Calculated properties

The band of the antisymmetric C-H stretch of CH3 bonded to C (the higher in wavenumber of 2 such; one mode per cell) at the reacting site after the step ZnEt2 → ZnEt* + Et* on Ru(0001) with hcp-site O at one-quarter-monolayer coverage in a (2×2) arrangement (cell area 1.0 nm²) was studied in r²SCAN+rVV10 (remark: the product may have lower forms), where its average length of the stretching bonds equals 1.091 Å and its Cartesian spring constant between the bonded atoms along the internuclear axis equals 30.5 eV/Å².